First-principles data

transition-state theory on optB88-vdW//r²SCAN+rVV10 (no better than guessing on published processes) run on bare Mo(110) surface versus an amorphous Si3N4 surface with 4.3 NH2 per nm² and 4.3 NH per nm², initial uptake of Mo(CO)6 after the inhibitor bis(dimethylamino)dimethylsilane (100 Pa; a full layer wherever it stays), precursor at 10 Pa (remark: r2SCAN+rVV10 missed its lab check on sticking probabilities; first steps on ideal surfaces, not a film's selectivity; one patch of a glass that a learned potential made; the slab has a lower form; this approach missed its lab check on selectivity; uptake on Mo(110) is rough) finished: log10 of the relative uptake rate on Mo(110) versus Si3N4 at 150 °C = 2.0, log10 of the relative uptake rate on Mo(110) versus Si3N4 at 250 °C = 1.4, log10 of the relative uptake rate on Mo(110) versus Si3N4 at 350 °C = 0.9